AlB3NAs3 (space group Pm) / SCAN / average DOS within approximately ±0.2 eV of the Fermi level: 0.214 states/eV per atom
Ba2Sr2Pd (space group P4/mmm) / PET-OMat-S (machine-learned potential) (remark: without LO-TO splitting) / ω_max(Γ): 116 1/cm
HfNiSn (space group P63/mmc) / r2SCAN / ρ0 × λ (∥ c): 4.245 10⁻¹⁶ Ω m²
15R-SiC (space group R3m), +1.6% (11-20) biaxial strain / HSE06 / calculated band-gap energy: 2.68 eV; vs measured: unstrained SiC (15R, R3m): band gap 3.0 eV (indirect)
In2Mg (space group C2/m) / PBEsol / D_calc: 5.944 g/cm3 / average nearest-neighbor distance ⟨dNN⟩: 3.136 Å / lattice parameter a: 10.48 Å / b: 4.550 Å / lattice constant c: 6.348 Å / ∠(a, c) of the conventional cell: 110.4 degrees
YVO4 (space group P2/c), lattice fixed to that of InVO4 / HSE06 / calculated direct band gap: 3.741 eV; vs measured: unstrained YVO4 (I41/amd): band gap 3.5 eV
In3GaN2Sb2 (space group C2/m) / HSE06 (remark: without LO-TO splitting) / ω_max(Γ): 455 1/cm
Nb6C3N2 (space group C2/m) / PET-OMAD-S (machine-learned potential) / formation energy per atom: -0.92 eV per atom